Computed values

Compound & Symmetry & Case & Theory & Remark & Result \\
\hline
Au2Cu8Si & C2/m & - & PBEsol & without LO-TO splitting & highest-frequency Γ mode without LO–TO splitting 276 cm^-1 \\
UBC(1 0 0) surface & Cmcm & d_slab = 9.0 Å & HSE06 & - & DOS near E_F (about ±0.2 eV) 0.470 states/eV per atom \\
CaPd2Au10 & P-1 & neutral Pd interstitial, 26-atom cell, from the pure elements & PBEsol & - & E_form 0.87 eV \\
Pu2BiSb & P4/mmm & - & LDA & - & net magnetization 2.51 μB/atom \\
PtSbAs & P21/c & - & r²SCAN & - & ΔE_f -0.52 eV/atom \\
SrScPd2Al(1 0 0) surface & I-4m2 & d_slab = 4.3 Å & MACE-MPA-0 (machine-learned potential) & - & γ_surf 0.88 J/m2 \\
Sc4RuCo & I422 & (100) surface, 6.3 Å film & r²SCAN & - & DOS near E_F (about ±0.2 eV) 0.910 states/eV per atom \\
MgCdZn2O4 & I-4 & Ga replacing Cd (Ga_Cd), 1 in every 5 substituted & HSE06 & doubtful: it includes the strain energy of another functional's geometry & substitutional energy -1.25 eV \\
AlB2P2As & C2 & N replacing P (N_P) (next to 2 Al and 2 B), 1 in every 12 substituted & HSE06 & - & substitutional energy 0.54 eV \\
A15 Mo3Si & Pm-3n & - & r2SCAN+SOC & - & DOS near E_F (about ±0.4 eV) 0.468 states/eV per atom \\
Ba2MgAu6Al & - & (11-20) thin film, thickness: approx. 10 Å, indexing: ordered cell, substitution: Pt for outermost Au & r²SCAN & - & work function Φ 3.48 eV \\
NbW4Mo & P3m1 & - & r²SCAN & - & lattice parameter a 4.508 angstrom; unit-cell edge length c 5.503 angstrom \\
HfNbTi2C4 & Cm & - & GAM & doubtful: it includes the strain energy of another functional's geometry & ΔE_f -0.21 eV/atom \\
Ba2VO4(0 0 1) surface & I4/mmm & d_slab = 19.9 Å & HSE06 & - & calculated band gap E_g 1.88 eV \\
α-Si3N4 & P31c & Re replacing Si (Re_Si) (site 1 of 2), 1 in every 12 substituted & PET-OMat-S (machine-learned potential) & - & substitutional energy 5.80 eV \\
Ti8C5O3 & R-3m & neutral O-site vacancy (V_O), 32-atom supercell & PBEsol+DMFT & - & largest lasting magnetic moment of any d shell in the paramagnetic regime 0.074 μ_B; highest instantaneous on-site magnetic moment of the d electrons 1.525 μ_B \\
WMoSSe3 & P-6m2 & Sb replacing Mo (Sb_Mo), 1 in every 6 substituted & rVV10 & doubtful & total spin magnetic moment of the cell 0.360 μ_B; largest on-site spin moment 0.138 μ_B \\
Bi2Ge3O9 & P6_3/m & W replacing Ge (W_Ge), 1 in every 6 substituted & r2SCAN+rVV10 & - & lattice parameter a 6.880 angstrom; unit-cell edge length c 9.948 angstrom; average nearest-neighbor distance at the 4-coordinate dopant site 1.901 angstrom; volume change per atom -3.329 % \\
Sc3GaN & Pm-3m & neutral Ga-on-N antisite (Ga_N), 35-atom supercell & r²SCAN & - & mean radial shift ⟨Δr⟩ of the defect's first neighbours (negative if inward) 0.186 angstrom; greatest distance moved by any host atom 0.186 angstrom \\
Al2InGaSe2S2 & Cm & - & PET-MAD-S 1.6+D3(BJ) (machine-learned potential) & - & G_H 14.63 GPa; Hill Young's modulus E_H 36.43 GPa; highest Γ-point phonon frequency of the simulation cell 420.3 cm^-1; polycrystalline Poisson's ratio ν (Hill average) 0.245 \\
MgZr3N4 & I4/mmm & - & r2SCAN+SOC & - & DOS near E_F (about ±0.4 eV) 0.212 states/eV per atom \\
Cu2GeS3 & Imm2 & - & TM & doubtful: the average over energy may be far from the value at the Fermi level itself, and can even change the other way & DOS near E_F (about ±0.4 eV) 0.123 states/eV per atom \\
AuAg5Zn6 & Cmmm & - & LDA & doubtful: it includes the strain energy of another functional's geometry & ΔE_f -0.07 eV/atom \\
SrPtZn & P63/mmc & (11-20) surface, 8.7 Å film & HSE06 & doubtful & work function Φ 3.13 eV \\